Calculated properties

Task: estimate the LDA result for ordered Zr1.5Ti0.5N (space group Pm).
Answer: density of electronic states g(E) within roughly 0.4 eV on either side of the Fermi level 0.531 states/eV per atom and ΔE relative to the Amm2 configuration 0.000 meV/atom

Task: estimate the PBEsol result for Sn3La2Li2Se10 (space group I4/mmm) (at 4 gigapascals) (remark: doubtful).
Answer: density of electronic states g(E) within roughly 0.4 eV on either side of the Fermi level 0.187 states/eV per atom

Q: What does PBEsol give for TaSi5C6 (space group P3m1)?
A: The density of electronic states g(E) within roughly 0.4 eV on either side of the Fermi level is 0.186 states/eV per atom.

Task: estimate the TPSS result for WMoN2 (space group Cc) (+1.5% biaxial strain in the (010) plane).
Answer: density of electronic states g(E) within roughly 0.4 eV on either side of the Fermi level 0.359 states/eV per atom